Compound  Space group  System  Functional  Remark  Result
diamond cubic Si  Fd-3m  Al-O pair (Al_Si–O_i), charge -1, atom: Al with 1 O at 1.69 Å and 3 Si at 2.40 Å, part of the defect  r²SCAN ΔSCF  such values missed their lab check, which had only other elements; one k-point can split like atoms by about 0.3 eV  core-level Al 2p binding-energy shift (relative to Al on Si's site at charge -1) 0.12 eV; initial-state part of the Al 2p shift (relative to Al on Si's site at charge -1) -0.15 eV; final-state (screening) part of the Al 2p shift (relative to Al on Si's site at charge -1) 0.27 eV
wurtzite AlN  P63mc  O on N's site next to a vacancy of N, charge -2, atom: Al with 2 N at 2.09 to 2.11 Å, 3 Al at 2.53 to 2.54 Å and 1 O at 2.59 Å, 1.3 Å from the defect  HSE06 ΔSCF on r²SCAN geometries  such values missed their lab check, which had only other elements  core-level Al 2p binding-energy shift (relative to the perfect crystal) -2.52 eV
amorphous ZrO2/amorphous Al2O3 heterostructure  -  Al atom (bonded to 5 O at 1.78 to 1.97 Å; 1.7 Å from the defect's centre; 3.0 Å into the amorphous Al2O3 from the interface) at an O vacancy (charge +2; 3.1 Å into the amorphous Al2O3 from the interface) in a stack  HSE06 ΔSCF  atoms' shifts narrowly missed their lab check; one small model of the interface; includes a wider rearrangement of the stack; atoms move off their sites; the defect has rebonded away from its first site; the frozen core made Al's shifts 12% off in test molecules  core-level Al 2p binding-energy shift (relative to the mean line inside the amorphous Al2O3 without the defect) 1.00 eV
α-Al2O3  R-3c  O interstitial (O_i), charge -2, atom: Al with 7 O at 1.82 to 2.36 Å, 1.9 Å from the defect  HSE06 ΔSCF on r²SCAN geometries  such values missed their lab check, which had only other elements  core-level Al 2p binding-energy shift (relative to the perfect crystal) -0.54 eV
Al2O3 on (0001) Al0.25Ga0.75N  -  Al atom (bonded to 1 F at 1.69 Å, 2 O at 1.74 to 1.81 Å and 1 N at 1.82 Å; bonded to the added F; 0.7 Å into the amorphous Al2O3 from the interface at the N face (000-1) of Al0.25Ga0.75N) at an O vacancy with added 2 F (charge 0; 1.2 Å into the amorphous Al2O3 from the interface at the N face (000-1) of Al0.25Ga0.75N) in a stack  r²SCAN ΔSCF on HSE06 geometries  atoms' shifts narrowly missed their lab check; one small model of the interface; the glass has partly ordered; the frozen core made Al's shifts 12% off in test molecules  core-level Al 2p binding-energy shift (relative to the same atom without the defect) 0.38 eV
amorphous Al2O3/amorphous InGaZn4O7 heterostructure  -  Al atom (bonded to 4 O at 1.77 to 1.89 Å; 1.3 Å from the defect's centre; 2.1 Å into the amorphous Al2O3 from the interface) at an O vacancy with added 2 H (charge +2; 1.4 Å into the amorphous Al2O3 from the interface) in a stack  r²SCAN ΔSCF on HSE06 geometries  atoms' shifts narrowly missed their lab check; one small model of the interface; includes a wider rearrangement of the stack; the frozen core made Al's shifts 12% off in test molecules  core-level Al 2p binding-energy shift (relative to the same atom without the defect) 1.09 eV
SiO2 on polar Al0.25Ga0.75N surfaces  -  Al atom (bonded to 1 O at 1.75 Å and 3 N at 1.90 to 1.93 Å; 0.8 Å into the Al0.25Ga0.75N from the interface at the metal face (0001) of Al0.25Ga0.75N) in a stack  HSE06 ΔSCF  atoms' shifts narrowly missed their lab check; one small model of the interface; the frozen core made Al's shifts 12% off in test molecules  core-level Al 2p binding-energy shift (relative to the mean line inside the Al0.25Ga0.75N) 0.01 eV
epitaxial In0.5Al0.5As on In0.5Ga0.5As(001) with no misfit strain relaxation  -  Al atom (bonded to 4 As at 2.48 Å; 6.6 Å into the In0.5Al0.5As from the interface) in a stack  PBEsol ΔSCF on HSE06 geometries  atoms' shifts narrowly missed their lab check; one small model of the interface; the alloy is an ordered stand-in; the frozen core made Al's shifts 12% off in test molecules  core-level Al 2p binding-energy shift (relative to the mean line inside the In0.5Al0.5As) 0.00 eV; initial-state part of the Al 2p shift (relative to the mean line inside the In0.5Al0.5As) 0.00 eV; final-state (screening) part of the Al 2p shift (relative to the mean line inside the In0.5Al0.5As) 0.00 eV